Calculated properties

At the r²SCAN+rVV10 level, the (100) surface of anatase (I41/amd) TiO2 (with water at a chemical potential of -1.5 eV from a free molecule's energy at 0 K, lowest termination found) (remark: not checked against measurements) shows a surface energy of 0.98 J/m² and a water coverage of 0 H2O per nm².